Simulation summary

## underdense amorphous InGaZnO4 of density 4.75 g/cm³, O atom (bonded to 3 Ga; 3.96 Å from the defect) at interstitial H (charge -1; as a hydroxyl; nearest metals Zn at 2.5 Å, In at 2.8 Å, Ga at 2.9 Å, In at 2.9 Å and Ga at 3.5 Å)
HSE06 on r2SCAN geometries results
remark: such values missed their lab check; a learned potential made the glass; it may ionize in a larger cell; metals trap two of the electrons, and in HSE06 such forms are almost never as stable as charge +1; includes a lasting rearrangement of the glass
quadrupole coupling C_Q of ¹⁷O: 5.09 MHz